| crystal | space group | method | remark | result | expt. |
|---|---|---|---|---|---|
| ZnIn2SiN4 | I-42m | PBEsol | doubtful | low-frequency dielectric constant 12.1 | - |
| TlGaS2 | I4/mcm | r²SCAN | - | volumetric mass density 5.554 g/cm3; avg. NN distance rNN 2.485 Å; unit-cell edge length a 8.143 Å; lattice parameter c 6.100 Å; mean distance d_avg of the 6 nearest atoms from the Tl site 3.087 Å | TlGaS2 (C2/c): density = 5.72 g/cm³ (single crystal, 293 K) |